Calculated properties

r2SCAN gives a (001)-oriented orthorhombic Ir₂Si surface (Pnma, No. 62) (Ir termination above Si) a tensile surface stress averaged over directions of 3.5 N/m.
r²SCAN with HSE06 band edges gives substitutional S on the As site in monoclinic cobalt diarsenide (4e site (0.16, 0.13, 0.83)) a transition level above valence band (+1/0) of 0.27 eV and a transition level below conduction band (+1/0) of 0.01 eV.
r²SCAN with HSE06 band edges gives substitutional Al on the Mg site in tetragonal AgGaMg₂S₄ (I4̄2m, No. 121) (under the most favorable growth conditions for the defect) (remark: further charges may be stable) a formation energy with Fermi level in mid gap of 0.19 eV.
r²SCAN+rVV10 with HSE06 band edges predicts that substitutional Sb on the Te site in orthorhombic MoO₆TeZn (P2₁2₁2, No. 18) (under the most favorable growth conditions for the defect) has a formation energy with Fermi level in mid gap of 1.35 eV.
r2SCAN gives Zr on La's site next to interstitial O in hexagonal La2O3 (P-3m1) a metastable transition level above valence band (+1/0) of 1.52 eV, a metastable transition level above valence band (0/-1) of 0.75 eV and a metastable transition level above valence band (-1/-2) of 4.32 eV.
r²SCAN with HSE06 band edges gives a vacant O site in orthorhombic Bi₂O₉W₂ (Pbcn, No. 60) (8d site (0.25, 0.01, 0.41)) (remark: further charges may be stable) a zero phonon line (hole capture at charge 0) of 2.57 eV, a relaxation energy (hole capture at charge 0) of 0.92 eV, a mean phonon energy (hole capture at charge 0) of 47 meV, a classical barrier to nonradiative capture (hole capture at charge 0) of 0.74 eV, an emission peak if radiative (hole capture at charge 0) of 1.65 eV and an emission width at 300 K (hole capture at charge 0) of 0.58 eV.
HSE06 predicts that a random alloy of MgW0.1Mo0.9O4 (P2/c) has a calculated band gap with spin-orbit coupling of 4.00 eV, a calculated least direct gap of 4.00 eV and a calculated gap bowing of 0.55 eV.
r2SCAN gives a (310)-oriented tetragonal Mo₅W₄ surface (I4/mmm, No. 139) (W₂Mo termination above 3 Mo) a surface energy of 3.70 J/m2.
r2SCAN gives the (11-20) surface of Cu3VTe3S (R3m) (ending in CuTe over CuVTeS, from the bulk band edges) an ionization potential of 4.32 eV.
HSE06 on a learned potential's paths predicts that Cs vacancy (Va_{Cs}) diffusion in orthorhombic Cs₂MnS₄V (Fddd, No. 70) (ion charge: 1, path: the easiest) has a migration barrier of 0.53 eV.
r²SCAN with HSE06 band edges predicts that substitutional N on the O site in orthorhombic BaO₇Te₂Zn (Ama2, No. 40) (Wyck. 4b, frac. coords. 0.25 0.48 0.97) has a transition level above valence band (+2/+1) of 0.79 eV, a transition level below conduction band (+2/+1) of 2.78 eV, a transition level above valence band (+1/0) of 1.46 eV, a transition level below conduction band (+1/0) of 2.11 eV, a transition level above valence band (0/-1) of 1.87 eV and a transition level below conduction band (0/-1) of 1.70 eV.
HSE06 predicts that a (010)-oriented johachidolite AlB₃CaO₇ surface (BO termination above 2 O, from the bulk band edges) has an electron affinity of 2.10 eV.